Simulation summary

extra hydrogen atom in an interstitial position near the SiO<sub>2</sub>/SiC(1-100) boundary (4H polytype), depth of 5.6 Å in amorphous SiO<sub>2</sub> from interface 2, 1 O neighbor(s) in charge state +1, 1 Si neighbor(s) in charge state -1
functional: HSE
remark: one site in one model; a metastable level; the H stays a proton, with its electrons on the stack's own atoms; this method missed its lab check
E(+1/0) − E<sub>V</sub> in terms of the 4H-SiC valence band edge: 2.78 eV
+1/0 ionization level below the CBM of 4H-SiC: 0.35 eV
(+1/0) charge transition level above the VBM of amorphous SiO<sub>2</sub>: 5.13 eV
separation between the amorphous SiO<sub>2</sub> conduction-band edge and the +1/0 trap level, E<sub>C</sub> − E<sub>t</sub>: 2.35 eV
E(0/-1) − E<sub>V</sub> in terms of the 4H-SiC valence band edge: 1.64 eV
0/-1 ionization level below the CBM of 4H-SiC: 1.49 eV